DFT results

phonons at Γ and the response to a field (r²SCAN) gives BiSrLi (No. 194) (temperature: 600, bands: hse06, carriers: electrons, doping: 19) a static permittivity entered in the AMSET transport calculation of 23.3 and an effective polar optical phonon energy ħω_po of 17 meV.